Within r²SCAN, Li4TeS3 in P1 is found to have a mean nearest-neighbour distance of Te of 2.494 angstrom.
Ag2GeTe2S in Cmc21 was studied in r²SCAN, where its mean nearest-neighbour distance of Te equals 2.548 angstrom.
Be2Hg4Te5Se in Cm was studied in HSE, where its mean nearest-neighbour distance of Te equals 2.452 angstrom and its mean nearest-neighbour distance of Se equals 2.237 angstrom.
SbAsTeSe₂ in Cm, no. 8 was studied in r2SCAN+D3(BJ), where its mean nearest-neighbour distance of Te equals 2.831 angstrom and its mean nearest-neighbour distance of Se equals 2.543 angstrom.
Within r2SCAN+D3(BJ), Ge₂Bi₂Te₃Se₃ in Cm, no. 8 is found to have a mean nearest-neighbour distance of Te of 2.580 angstrom and a mean nearest-neighbour distance of Se of 2.380 angstrom.
PdTe3Se2 in P2/m was studied in r²SCAN, where its mean nearest-neighbour distance of Te equals 2.762 angstrom and its mean nearest-neighbour distance of Se equals 2.561 angstrom.